First-principles data

HCOOH* → HCOO* + H* on Cp-precovered Mo(321) (2.4 Cp/nm²), 1.67 nm² surface supercell by RPBE//rev-vdW-DF2 (remark: the layer has a lower arrangement that the search missed; any barrier to entering the layer is left out) -> energy of the transition state relative to the gas-phase reactant -0.03 eV
N<sub>2</sub>H<sub>4</sub>* → NH<sub>2</sub>NH* + H* on Ir(111) precovered with 7.8 Cl/nm², 1.03 nm² surface supercell by RPBE//rev-vdW-DF2 (remark: the barrier may be too high, as the path starts above the reactants' lowest state; the layer rearranges into a higher form than its reference, and a lower one may exist; the search may have missed a lower arrangement of the layer; any barrier to entering the layer is left out) -> energy of the transition state relative to the gas-phase reactant 0.81 eV